Computed values

With r²SCAN with spin–orbit coupling, we obtain for Fe4Ni15Al (No. 123) a MCA constant of -0.10 MJ/m³ and a magneto-crystalline anisotropy energy E_MCA of -0.0078 meV per magnetic atom.

With r²SCAN with spin–orbit coupling, we obtain for MnIr3Al2 (P4/mmm) a MCA constant of -0.54 MJ/m³ and a magneto-crystalline anisotropy energy E_MCA of -0.28 meV per magnetic atom.

Calculations on Ni3Pd (I4/mmm) with r²SCAN with spin–orbit coupling yield a MCA constant of 0.23 MJ/m³ and an anisotropy field of 0.85 T.

Calculations on Ni5Pt (Cm) with r²SCAN with spin–orbit coupling yield a MCA constant of 1.27 MJ/m³, a magneto-crystalline anisotropy energy E_MCA of 0.11 meV per magnetic atom, an anisotropy field of 4.6 T, a hardness parameter κ of 1.83 and an upper limit of the energy product of 95 kJ/m³.